Computed values

## TiTaTe4 (P-3m1), neutral Ta-on-Te antisite (next to 3 Ta), 24-atom cell, from the pure elements
PET-OMAD-S (machine-learned potential) results
remark: doubtful: it includes the strain energy of another functional's geometry
defect formation energy: 2.78 eV

## MgCdZn2O4 (#156), (11-20) surface plane, 5.0 Å film
PBE+D3 results
theoretical energy gap: 1.76 eV